First-principles data

We ran PBE0-D3(BJ) on r2SCAN+rVV10 geometries on the reaction Si-H + HF → Si-F + H2 of one molecule with one Si-H bond in hydrogenated amorphous silicon carbonitride (a-SiCN:H, 39 at.% H, Si36N22C28H54 cell) (single site chosen for low TS energy, bond length: 1.5 Å, attacked Si coordination: 1 H + 2 N + 1 C, leaving H coordination: 1 Si) (remark: not checked against measurements; the glass is a bond-switching model) and found that its pre-reactive complex energy relative to the separated reactants (free molecule and empty glass) is -0.30 eV.